Computed values

* V_O near the SiO₂/Si(110) interface, 2.6 Å from interface 2 in a-SiO₂, coordinated by 2 Si: HSE06 (remark: one site in one model; a metastable level; the carrier is trapped on other atoms nearby; its rebonding leaves an atom further out short of a bond; this method missed its lab check) (+2/+1) charge transition level above the Si VBM 0.20 eV, (+2/+1) charge transition level below the CBM of Si 0.92 eV, thermodynamic charge-state transition energy (+2/+1) measured from the valence band top of amorphous SiO₂ 3.80 eV, thermodynamic transition level (+2/+1), energy below the conduction band minimum of amorphous SiO₂ 3.67 eV